Crystal & System & Theory & Nitrogen–oxygen bond distance in the defect center [angstrom] \\
\hline
alpha-quartz germanium dioxide & defect pair of an Al dopant on a Ge site and a N dopant on an O site, charge state +1, C1 symmetry & PBEsol at r²SCAN's lattice & 1.326 \\
ferroelectric orthorhombic hafnium oxide & defect pair of a N dopant on an O site and a Ti dopant on a Hf site, charge state +1, 3-fold coordinated O site, C1 symmetry & HSE06 at r²SCAN's lattice & 1.476 \\